CoBaSiO6 (P312, No. 149) was studied in DFT-PBEsol (remark: not the ground state), where its lowest zone-center optical phonon frequency (negative if imaginary) equals 94.90 cm^-1. Within hybrid DFT (HSE06), tungsten diarsenide (C2/m, No. 12) (+3% uniaxial strain along [010], other dimensions held) is found to have a lowest zone-center optical phonon frequency (negative if imaginary) of 118.5 cm^-1. Within DFT (r2SCAN), SnZr2 (P6_3/mmc, No. 194) (remark: doubtful) is found to have a phonon contribution to the basal-plane electrical resistivity at 300 K of 85.46 μΩ·cm, a phonon-induced electrical resistivity in the c direction at 300 K of 25.55 μΩ·cm, an e-ph coupling constant of 0.123 and an electron mean free path at 300 K of 11.68 nm. Ta2VN3 (R32, No. 155) was studied in DFT-PBEsol, where its lowest zone-center optical phonon frequency (negative if imaginary) equals 229.7 cm^-1. Within RS-DDH, PbCaSe2 (R-3m, No. 166) is found to have a calculated band-gap energy of 2.00 eV. Within HSEsol+SOC, Y2IrRh (Fm-3m) is found to have a density of states within about 0.2 eV of the Fermi energy of 0.277 states/eV per atom and a mean Fermi velocity ⟨v_F⟩ of 4.749 10⁵ m/s. Au2Ti (I4/mmm, No. 139) was studied in WC, where its density of states within about 0.2 eV of the Fermi energy equals 0.623 states/eV per atom, its mean Fermi velocity ⟨v_F⟩ equals 2.151 10⁵ m/s, its spin polarization near the Fermi level equals 34.45 % and its largest atomic spin magnetic moment equals 0.262 Bohr magnetons. Within DFT (LDA), AuPtY2 (Fm-3m, No. 225) is found to have a lowest zone-center optical phonon frequency (negative if imaginary) of 45.82 cm^-1.